1. loss of a C atom from CCHCHCHCC* to the Ir(211) surface, leaving CCHCHCHC* + C*: optB88-vdW//rev-vdW-DF2 (remark: the same calculation in rev-vdW-DF2 missed its lab check) activation energy (E_a) relative to the adsorbed reactant state 0.74 eV
2. the reaction CH2C(O)CHC(CH2)O* → CH2C(CH)O* + CH2CO* on Ru(10-15): rev-vdW-DF2 (remark: this method missed its lab check) activation energy (E_a) relative to the adsorbed reactant state 1.11 eV
3. reaction AlH(Cp)* → Al(Cp)* + H* on Al/Ir-terminated IrAl(110): r2SCAN+rVV10//rev-vdW-DF2 (remark: the same calculation in rev-vdW-DF2 missed its lab check; DFT didn't follow the whole path) activation energy (E_a) relative to the adsorbed reactant state 0.67 eV
4. (CH3)3CNH* → (CH3)3CN* + H* on Mo(110): RPBE//rev-vdW-DF2 activation energy (E_a) relative to the adsorbed reactant state 0.35 eV
5. CHC* → C2* + H* on Rh(111): rev-vdW-DF2 (remark: this method missed its lab check) activation energy (E_a) relative to the adsorbed reactant state 1.32 eV
6. CH2CC* → CHCC* + H* on Ni/Si-terminated NiSi(111): r2SCAN+rVV10//rev-vdW-DF2 (remark: the same calculation in rev-vdW-DF2 missed its lab check) activation energy (E_a) relative to the adsorbed reactant state 0.76 eV
7. SiCl2CH3* dissociation into SiClCH3* and Cl* on the Si-terminated C49-TiSi2(021) surface (a < c < b): rev-vdW-DF2 (remark: this method missed its lab check; the saddle is mainly another motion than the bond's breaking) activation energy (E_a) relative to the adsorbed reactant state 0.48 eV
8. bond scission in HCN* yielding CN* + H* on Si-terminated TiSi(210) (axes chosen so that b < c < a): optB88-vdW//rev-vdW-DF2 (remark: the same calculation in rev-vdW-DF2 missed its lab check) activation energy (E_a) relative to the adsorbed reactant state 1.03 eV, E_TS relative to the gas-phase reactant -0.70 eV
9. splitting of adsorbed MoCl2 into adsorbed MoCl and one chlorine adatom on the silicon-terminated (10-11) plane of hexagonal MoSi2: r2SCAN+rVV10//rev-vdW-DF2 (remark: the same calculation in rev-vdW-DF2 missed its lab check; a bond is so stretched that an adsorbate may be little more than its pieces; the barrier may be too low, as DFT didn't follow the whole path; the barrier may be far too high, as the path may not begin at the reactant's lowest pose; the path may not begin at the reactant's pose) activation energy (E_a) relative to the adsorbed reactant state 0.57 eV
10. θ-CuAl2(001), Al-terminated: cyclo[CH2CH2CHCHCH2CHCHCH]* → cyclo[CH2CHCHCHCH2CHCHCH]* + H*: r2SCAN+rVV10//rev-vdW-DF2 (remark: the same calculation in rev-vdW-DF2 missed its lab check) activation energy (E_a) relative to the adsorbed reactant state 1.37 eV
11. Ti(CH3CH(CH2)CH3)F3(ad) → Ti(CH3C(CH2)CH3)F3(ad) + H(ad) (Al3Ti(110) slab, Al termination): rev-vdW-DF2 (remark: this method missed its lab check; the barrier may be too low, as DFT didn't follow the whole path) activation energy (E_a) relative to the adsorbed reactant state 0.54 eV
12. the reaction AlH(CH3)I* → Al(CH3)I* + H* on Al/Sc-terminated Al3Sc(111): rev-vdW-DF2 (remark: this method missed its lab check) activation energy (E_a) relative to the adsorbed reactant state 0.03 eV, E_TS relative to the gas-phase reactant -1.90 eV
13. the reaction CCO* → C2* + O* on W(110): RPBE//rev-vdW-DF2 activation energy (E_a) relative to the adsorbed reactant state 0.75 eV
14. AlH2(CH3)* → AlH2* + CH3* on Al-terminated RuAl(100): r2SCAN+rVV10//rev-vdW-DF2 (remark: the same calculation in rev-vdW-DF2 missed its lab check) activation energy (E_a) relative to the adsorbed reactant state 1.44 eV, E_TS relative to the gas-phase reactant -1.22 eV